Simulation summary

Ti5MnRh6 (space group P2/m), neutral Ti vacancy (next to 8 Rh and 4 Ti), 24-atom cell, from the pure elements by DFT (PBEsol) => formation energy 2.25 eV
monoclinic V2NiSi2 (space group #12), Cu_Ni, 1 in every 6 substituted by SOGGA (remark: doubtful: it includes the strain energy of another functional's geometry) => substitution energy 1.06 eV